Simulation summary

Calculations on an H atom (of a hydroxyl; nearest O at 0.979 and 1.95 Å; its O has Ga at 1.82 Å (which has 4 O), In at 2.20 Å (4 O)) at interstitial H (charge -1; as a hydroxyl; nearest metals Ga at 2.4 Å, In at 2.8 Å, In at 3.0 Å, In at 3.2 Å and Ga at 3.2 Å) in amorphous In-Ga-Zn oxide (In:Ga:Zn = 3:2:1) with HSE06 on r²SCAN geometries (remark: such values missed their lab check, which had only other elements; a learned potential made the glass; it may ionize in a larger cell; metals trap two of the electrons, and in HSE06 such forms are almost never as stable as charge +1; includes a lasting rearrangement of the glass) yield a C_Q(²H) of 0.254 MHz and a quadrupolar asymmetry parameter ηQ of 0.06.

Calculations on the band of the W-F stretch of F bonded to W (the lower in wavenumber of 2 such; one mode per cell) at the reacting site after the step O-H* + O-WF5* → (O)2WF4* + HF (earlier: WF6 binds at O-H and loses F as HF) on a-InGaZnO₄ (6.9 OH/nm²) (supercell cross-section 1.2 nm²) with r²SCAN+rVV10 (remark: not checked against measurements; one small patch, and a learned potential made the glass; the product may have lower forms) yield an out-of-plane IR intensity per cell of 17 km/mol.

Calculations on a Si dangling bond (backed by three Si, a centre of the Pb family) near the interface of model 3 of the SiO₂/Si(001) interface (0.9 Å into the Si from interface 1, total charge 0, reaction: Si-H + HCl → Si-Cl + H2) with r²SCAN+rVV10 (remark: one path at one site in one model; not checked against measurements) yield an initial-state energy relative to the isolated neutral passivated site and gas-phase HCl of 0.22 eV, an energy at the top of the reaction barrier, taking the isolated uncharged passivated site plus HCl in vacuum as zero of 1.09 eV, an EFS relative to isolated neutral passivated site + HCl(g) of -0.59 eV and a reaction energy referenced to isolated reactants, with the products fully separated of -0.78 eV.

With PBE0-D3(BJ) on a saddle from the learned potential OrbMol-v2, we obtain for gas-phase ligand exchange between In(C₂H₅)(CH₃)₂ and Zn(C₂H₅)₂ to form In(C₂H₅)₂(CH₃) and Zn(C₂H₅)(CH₃) (remark: not checked against measurements; DFT didn't confirm this saddle) a singlet TS electronic energy with respect to the isolated reactants of -26.1 kJ mol⁻¹.

With r²SCAN+rVV10 with HSE06 band edges, we obtain for Au in an interstitial position (Auᵢ) in CdI2-type hafnium disulfide (at the chemical-potential limit giving the lowest formation energy, Δμ(Au) = 0 eV (elemental reference)) (remark: a lower state may be missing; not checked against measurements) a charge-state +2 formation energy (EF at the VB maximum) of -0.48 eV, a charge-state +1 formation energy (EF at the VB maximum) of 0.05 eV and a formation energy with the Fermi level at midgap of 0.98 eV.

With r2SCAN, we obtain for an isolated 4.02 nm thick (0001) slab of hexagonal rhenium (P6₃/mmc) (18-layer slab at 300 K, current in the [112̄0] direction, from site projections within atomic spheres) (remark: a lower magnetic state may have been missed) a relative contribution of atomic layer 7 from the top to the ballistic conductance of 5.7 %, a relative contribution of atomic layer 8 from the top to the ballistic conductance of 5.5 % and a relative contribution of atomic layer 9 from the top to the ballistic conductance of 5.6 %.

Calculations on one Cs atom on suspended single-layer 1H-MoSe₂ with a vacancy cluster of one Mo plus its six nearest-neighbour Se atoms (adatom at its binding site) with r²SCAN+rVV10 yield a q_Bader(Cs) of 0.85 e, a Hirshfeld atomic spin moment, Cs of 0.00 Bohr magnetons, a M_tot of 1 Bohr magnetons and a shortest Cs-Se distance of 3.59 Å.

Calculations on the reaction of Nb(OH)F₄ with H₂O to form Nb(OH)₂F₃ and HF in the gas phase with r²SCAN-D4//ωB97X-D3(BJ) (remark: the same calculation in ωB97M-V missed its lab check on activation energies; the saddle lies below the separated products) yield an enthalpic barrier at 298 K from infinitely separated reactants along the singlet reaction path of -4.6 kJ mol⁻¹.

Calculations on the W-vacancy pair (WHf–VO) in monoclinic hafnium oxide (P2₁/c) (charge -1, spin 3/2, on the O site with 3 Hf at a mean 2.08 Å, about C1 symmetry, nucleus: Hf with 7 O at 2.07 to 2.27 Å, 3.51 Å from the atom with the most spin) with r²SCAN on HSE06 geometries (remark: hardly checked against measurements for such a metal; the isotropic part lacks core polarization) yield an isotropic hyperfine coupling constant of ¹⁷⁷Hf of 3.98 MHz and a ¹⁷⁷Hf anisotropic hyperfine parameter b (A∥ = a + 2b) of 0.31 MHz.

With PBEsol on HSE06 geometries, we obtain for a Mg-vacancy complex (MgC–VC) in cubic carbon (Fd3̄m) (charge -1, spin 3/2, about C2h symmetry, nucleus: C with 4 C at 1.53 to 1.55 Å, 2.41 Å from the atom with the most spin, mean of 4 alike, the lower in isotropic coupling's size of 2 such) (remark: the ground state is unsure; not a gapped ground state in this method) an isotropic HFCC for ¹³C of 6.07 MHz, a dipolar part of the ¹³C hyperfine interaction, (A∥ − A_iso)/2 of 1.20 MHz and a spin density integrated over the atom's Voronoi cell of 0.026 electrons.

With PBEsol on HSE06 geometries, we obtain for the F-N pair (FO–NO) in HZO (Pc) (polar orthorhombic phase, Hf and Zr in alternate (001) planes, charge -1, spin 1/2, on the O site with 1 Hf and 2 Zr at a mean 2.11 Å and the O site with 2 Hf and 2 Zr at a mean 2.19 Å, about C1 symmetry, nucleus: Zr with 7 O at 2.08 to 2.21 Å, 3.31 Å from the atom with the most spin) (remark: not checked against measurements) a ⁹¹Zr quadrupole coupling constant CQ of 13.6 MHz.

With HSE06 ΔSCF on r²SCAN geometries, we obtain for a Be-for-In substitution (BeIn) in indium phosphide (charge -1, atom: P with 1 Be at 2.24 Å and 3 In at 2.56 Å, 2.2 Å from the defect) (remark: such values missed their lab check, which had only other elements; one k-point can split like atoms by about 0.3 eV) a P 2p XPS chemical shift relative to the defect-free host of -0.37 eV.

With TASK, we obtain for interstitial H near the interface of SiO2 on Si0.75Ge0.25(110) strained to Si (4.3 Å into the amorphous SiO2 from interface 1, bonded to 1 Si at charge +1, bonded to 1 Si at charge -1) (remark: one site in one model; one charge is only metastable; its rebonding leaves an atom further out short of a bond; the same calculation in HSE06 missed its lab check) a trap energy ET − EV for the +1/0 transition, with respect to the Si₀.₇₅Ge₀.₂₅ valence band of 1.61 eV and a trap energy ET − EV for the 0/-1 transition, with respect to the Si₀.₇₅Ge₀.₂₅ valence band of -1.08 eV.

With PBE0-D3(BJ) on r²SCAN+rVV10 geometries, we obtain for the reaction Ti-O + HCl → Ti-Cl + H-O of one molecule with one Ti-O bond in amorphous phase of SrTiO₃ (single representative site, bond length 1.83 Å, nearest neighbors 5 O for the attacked Ti and 2 Ti and 2 Sr for the leaving O, whose other bonds lie at 90°, 94° and 129° to the breaking bond) (remark: the same calculation in r2SCAN+rVV10 missed its lab check on reaction energies; a learned potential made the glass; other bonds change too; the search is unsure in glasses with a metal; the molecule falls apart with no barrier; the attacked bond doesn't fully break) an overall reaction energy from the free gas molecule and guest-free glass to the product (negative if downhill) of 0.18 eV.

With PBEsol ΔSCF on HSE06 geometries, we obtain for an O atom (bonded to 1 H at 0.98 Å and 3 In at 2.19 to 2.28 Å; bonded to the added H; 3.1 Å into the amorphous In2O3 from the interface) at an In vacancy with added 3 H (charge +6; 3.0 Å into the amorphous In2O3 from the interface) in a stack of amorphous In₂O₃ with an amorphous HfO₂ overlayer (remark: atoms' shifts narrowly missed their lab check; one small model of the interface; includes a wider rearrangement of the stack; an unsure alignment) an EB − ⟨EB⟩ for O 1s (average taken inside the amorphous In₂O₃ without the defect) of 2.21 eV, an initial-state term of the O 1s XPS chemical shift, measured from the mean peak position within the amorphous In₂O₃ layer of the model without the defect of 1.45 eV and an O 1s binding energy shift arising from final-state effects, relative to the average line inside the amorphous In₂O₃ in the absence of the defect of 0.76 eV.

With optB86b-vdW on r²SCAN geometries, we obtain for Al in an interstitial position (Alᵢ) in orthorhombic zirconium disilicide (Cmcm) (remark: not checked against measurements) a solution energy of Al relative to bulk Al of 2.53 eV.

With HSE06, we obtain for a missing W atom (VW) in 2H-tungsten disulfide (M_tot = 0 μ_B at q = 0, M_tot = 1 μ_B at q = -1) (remark: such values missed their lab check) a luminescence band width at 0 K for capture of a hole by the defect with charge -1 of 0.07 eV.

Calculations on interstitial Ag in a-SiCN:H with 21 at.% H (εF = Eg/2, referenced to the VBM) with HSE06 on r²SCAN geometries (remark: not checked against measurements; the glass is a bond-switching model; no lower charge was tried; the guest binds to a flaw of the glass in some cells) yield an equilibrium charge state of 1 e.

With r2SCAN, we obtain for B on Ga's site next to interstitial Li in wurtzite GaN (P63mc) (charge +1, atom: N with 1 B at 1.68 Å, 3 Ga at 2.01 to 2.05 Å and 1 Li at 2.29 Å, 1.7 Å from the defect) a ground-state q_Bader(N) of -1.74 e and a shift in the QTAIM atomic charge of N from its value in the defect-free crystal of -0.13 e.

With HISS, we obtain for Ga_As near the interface of Al₂O₃ on GaAs(001) with As termination (1.5 Å into the GaAs from interface 2, the lower As-terminated (001) face of GaAs against Al2O3, at a site bonded to 1 Al + 1 As + 2 Ga) (remark: one site in one model; shallow levels aren't counted; includes a wider rearrangement of the stack) a stable charge state at the VBM of GaAs of 2 e and a favored charge state under n-type-limit conditions, EF = EC of GaAs of -2 e.

With ωB97M-V/SMD//B3LYP-D4, we obtain for the reaction in which aqueous acid, as H₃O⁺, hydrolyzes the Zr–N bond of a Zr(OH)₃-NH₂ cluster mimicking an oxidized zirconium nitride surface (with 3 extra water molecules treated explicitly, 1 mol L⁻¹ etchant, via hydrolysis) (remark: this method missed its lab check; includes the metal's uptake of water; the metal may hold too few waters) an electronic energy of the transition state relative to the separated reactants (Zr-N breaks and H transfer) of -147.2 kJ/mol.

With DD-PBE0, we obtain for Cl_O in amorphous In-Ga-Zn-O (In:Ga:Zn = 4:2:3) (remark: a learned potential made the glass; not checked against measurements; some of its traps are shallow in r2SCAN, and may ionise in a larger cell) a transition energy E(+1/-1), standard deviation over sites of 0.12 eV.

With r2SCAN, we obtain for the C-Re pair (CS–ReMo) in 2H-molybdenum disulfide (2H polytype, at the measured lattice, charge +1, atom: Re with 1 C at 2.01 Å and 5 S at 2.39 to 2.40 Å, part of the defect) a ground-state q_Bader(Re) of 1.04 e.

Calculations on Zn-Sn codoped zincblende GaN with 16.7% and 16.7% of the cations replaced, respectively (relaxed lattice parameters and positions (zero stress), one Ga₃₂Zn₈Sn₈N₄₈ SQS, no configurational averaging) with r²SCAN+rVV10 yield an average AIM (Bader) charge of Ga of 1.65 e, an average AIM (Bader) charge of Sn of 2.01 e, an average AIM (Bader) charge of Zn of 1.10 e and an average AIM (Bader) charge of N of -1.62 e.